{"formula": "monoclinic Sr₂PbSnO₆", "sg": "P2₁/c, monoclinic", "xc": "GGA-PBEsol", "lowest optical phonon frequency at Γ (imaginary shown as negative) [cm⁻¹]": 77.13, "average high-frequency dielectric constant": 5.476, "mean long-wavelength refractive index": 2.340}
{"formula": "orthorhombic Zr₂TaN₃", "sg": "Immm, orthorhombic", "case": "at the lattice parameters of Zr₂VN₃", "xc": "MACE-MPA-0 (machine-learned potential)", "lowest optical phonon frequency at Γ (imaginary shown as negative) [cm⁻¹]": 17.58}